First-principles data

According to PBEsol on HSE06 geometries, C on N's site next to N on O's site in Si2N2O (space group Cmc21) (charge +1, spin 1/2, about C1 symmetry) has a total spin population on the C atoms of 0.26 electrons, a total spin population on the N atoms of 0.57 electrons, a total spin population on the O atoms of 0.02 electrons and a total spin population on the Si atoms of 0.14 electrons.
At the DD-PBE0 on HSE06 geometries level, C on O's site next to Y on Hf's site in monoclinic HfO2 (space group P21/c) (charge 0, spin 1/2, on the O site with 3 Hf at a mean 2.08 Å, about C1 symmetry) shows a total spin population on the C atoms of 0.72 electrons, a total spin population on the Hf atoms of 0.07 electrons, a total spin population on the O atoms of 0.21 electrons and a total spin population on the Y atoms of 0.00 electrons.
At the DD-PBE0 on HSE06 geometries level, substitutional Fe in cubic carbon (space group Fd-3m) (charge -1, spin 1/2, about C3v symmetry) shows a total spin population on the C atoms of 0.35 electrons and a total spin population on the Fe atoms of 0.65 electrons.
According to HSE06, Os on Si's site in 4H-SiC (space group P63mc) (4H polytype, charge -1, spin 1/2, on the hexagonal site of Si, about Cs symmetry) has a total spin population on the C atoms of 0.30 electrons, a total spin population on the Os atoms of 0.38 electrons and a total spin population on the Si atoms of 0.32 electrons.